crystal; symmetry; case; method; remark; result
BaCu₃O₄; Cmmm, orthorhombic; bismuth on the copper site (site 2 of 2), 1 out of 12; r2SCAN+D4; doubtful: the moment doesn't fit the electron count, so bands are partly filled on this k-mesh; "M_tot per cell 3.632 Bohr magnetons; highest spin moment of any atom 0.557 Bohr magnetons"
SrRuOsO₆; P312, trigonal; nitrogen on the oxygen site, 2.78% N-doped; OFR2; doubtful; "M_tot per cell 1 Bohr magnetons; highest spin moment of any atom 1.337 Bohr magnetons"
hexagonal LiCdBO₃; -; neutral lithium-on-cadmium antisite defect, 36 atoms per supercell; rev-vdW-DF2; doubtful; "M_tot per cell 0.334 Bohr magnetons; highest spin moment of any atom 0.057 Bohr magnetons"
Mg₂Cd₂S₃Se; R3m, rhombohedral; gold on the cadmium site (next to 1 S and 3 Se), 1 out of 8; r2SCAN+rVV10; doubtful: the moment doesn't fit the electron count, so bands are partly filled on this k-mesh; "M_tot per cell 0.778 Bohr magnetons; highest spin moment of any atom 0.173 Bohr magnetons"
MnWN₂; P6₃/mmc, hexagonal; neutral nitrogen vacancy defect, 32 atoms per supercell; r2SCAN meta-GGA; doubtful; M_tot per cell 37.68 Bohr magnetons
ordered PbSe₀.₂₅Te₀.₇₅; Cmmm, orthorhombic; neutral lead-on-tellurium antisite defect (site 2 of 2), 32 atoms per supercell; r2SCAN meta-GGA; doubtful: the moment doesn't fit the electron count, so bands are partly filled on this k-mesh; "M_tot per cell 1.477 Bohr magnetons; highest spin moment of any atom 0.398 Bohr magnetons"
In4S3Se3; Cm; neutral In vacancy (site 1 of 4), 30-atom cell; DFT (PBEsol); -; "M_tot per cell 1 Bohr magnetons; highest spin moment of any atom 0.331 Bohr magnetons"
HPbSeBr; C2/m; neutral H interstitial, 24-atom cell; r2SCAN meta-GGA; -; "M_tot per cell 1 Bohr magnetons; highest spin moment of any atom 0.332 Bohr magnetons"
Rb₂K₄SbBi; P6̄m2, hexagonal; strontium on the rubidium site (next to 3 Bi and 6 K), 12.5% Sr-doped; DFT-LDA; doubtful; "M_tot per cell 0.000 Bohr magnetons; highest spin moment of any atom 0.000 Bohr magnetons"
Ag₂ZnSiTe₄; I4̄, tetragonal; antimony on the silicon site, 20% Sb-doped; DFT (PBEsol); doubtful; "M_tot per cell 0.241 Bohr magnetons; highest spin moment of any atom 0.023 Bohr magnetons"
Sc3NO3; P21/m; C substituting for N, 1 in 4; r2SCAN+D3(BJ)-ATM; -; "M_tot per cell 1 Bohr magnetons; highest spin moment of any atom 0.509 Bohr magnetons"
Zn₃GaAlN₄; Cc, monoclinic; neutral zinc-on-gallium antisite defect, 36 atoms per supercell; Hartree-Fock; -; "M_tot per cell 1 Bohr magnetons; highest spin moment of any atom 0.677 Bohr magnetons"
CaH₂O₂; P3̄m1, trigonal; neutral calcium vacancy defect, 45 atoms per supercell; rVV10; -; M_tot per cell 2 Bohr magnetons
Cr₂GaC MAX phase; P6₃/mmc, hexagonal; lead on the gallium site, 12.5% Pb-doped; DFT (PBEsol); doubtful; M_tot per cell 0.866 Bohr magnetons
Ba3In2WO9; P-3m1; neutral In-on-Ba antisite (site 2 of 2), 45-atom cell; MGGAC; -; "M_tot per cell 0.997 Bohr magnetons; highest spin moment of any atom 0.537 Bohr magnetons"
PbCd7S8; Amm2; neutral Cd vacancy (site 3 of 4), 32-atom cell; r2SCAN+rVV10; doubtful; "M_tot per cell 0.111 Bohr magnetons; highest spin moment of any atom 0.022 Bohr magnetons"
BaNi₂P₂O₈; R3̄, rhombohedral; germanium on the phosphorus site, 1 out of 8; DFT (PBEsol); "not the ground state; doubtful: the moment doesn't fit the electron count, so bands are partly filled on this k-mesh"; "M_tot per cell 15.14 Bohr magnetons; highest spin moment of any atom 1.573 Bohr magnetons"
β-Mn₃Al₉Si; -; molybdenum on the manganese site, 1 out of 6; SOGGA; doubtful: the moment doesn't fit the electron count, so bands are partly filled on this k-mesh; "M_tot per cell 4.117 Bohr magnetons; highest spin moment of any atom 1.088 Bohr magnetons"
LaAlGeO₅; C2/c, monoclinic; neutral lanthanum vacancy defect, 32 atoms per supercell; PBEsol+SOC; -; "M_tot per cell 2.998 Bohr magnetons; highest spin moment of any atom 0.602 Bohr magnetons; largest absolute orbital contribution to an atom's magnetic moment 0.002 Bohr magnetons"
Ti3CrTe8; R-3m; neutral Te vacancy (next to 1 Cr and 2 Ti), 24-atom cell; HSE06 hybrid DFT; -; "M_tot per cell 6.48 Bohr magnetons; highest spin moment of any atom 3.689 Bohr magnetons"
CsRbHCl; R3m; neutral Cs interstitial, 28-atom cell; optB88-vdW; -; "M_tot per cell 1 Bohr magnetons; highest spin moment of any atom 0.251 Bohr magnetons"
LaCoH₆; R3̄m, rhombohedral; zirconium on the lanthanum site, 1 out of 4; DD-r2SCANH; doubtful; "M_tot per cell 0.250 Bohr magnetons; highest spin moment of any atom 0.111 Bohr magnetons"
Ba₂LaTaO₆; R3̄, rhombohedral; strontium on the tantalum site, 1 out of 4; DD-RSH-CAM; -; "M_tot per cell 3 Bohr magnetons; highest spin moment of any atom 0.504 Bohr magnetons"
Cs₂AuAs; Cmcm, orthorhombic; neutral arsenic vacancy defect, 32 atoms per supercell; DD-RSH-CAM; doubtful; M_tot per cell 1 Bohr magnetons